Computed values

Within r²SCAN+rVV10, hexagonal La₂O₃(0001) with 3.3 HBr nm⁻² adsorbed on the initially clean surface (periodic surface cell, 1.20 nm² in area) (remark: a rebuilt layer, which a real surface needn't reach) is found to have a highest occupied level of the slab's upper half (relative to vacuum) of -6.39 eV and a lowest unoccupied level of the slab's upper half (relative to vacuum) of -2.35 eV.